Simulation summary

- aqueous conversion of [Bi(C2H5O7P2)(H2O)4] (roughly pentagonal bipyramidal, singlet, ligand bound by 1 alcohol O and 2 phosphoryl O, protonated at phosphoryl O ×2) to [Bi(C2H5O7P2)(H2O)3] (square pyramidal, singlet, ligand bound by 2 phosphoryl O, protonated at alcohol O and phosphoryl O), balanced by liquid water; ligand, in any protonation state: 1-hydroxyethane-1,1-diphosphonate: ωB97M-V/SMD//B3LYP-D4 with no outer waters (remark: not checked against measurements) standard free energy change ΔG° at 25 °C 9.7 kJ/mol
- short-circuited WN(0001)/Pca2_1-ZrO2(001)/WN(0001) heterostructure with each electrode terminated by its W plane, 8 cation planes thick, NiAs-type WN strained to fit the film, abrupt single-domain model, polarization counted from cubic fluorite: r2SCAN+rVV10 (remark: not checked against measurements; the electrode is strained by up to 6.8%) out-of-plane E-field in the film (negative if depolarizing) 1.2 MV/cm
- SiH2(NHtBu)2 adsorbed on bare bixbyite In2O3(111), coverage 0.56 per nm², intact: ωB97M-V//r2SCAN+rVV10 (remark: not checked against measurements; at best metastable, as a reacted form is lower in r2SCAN+rVV10) E_ads (negative for stable adsorption) -2.13 eV
- interstitially incorporated Bi in amorphous Ru50Ti50, relaxed from the largest voids, mean over sites: RPBE on r2SCAN geometries (remark: the same calculation in r2SCAN missed its lab check; a learned potential made the glass; other atoms move most in some hops; single hops understate the barrier to diffusion) lowest single-hop migration barrier 0.74 eV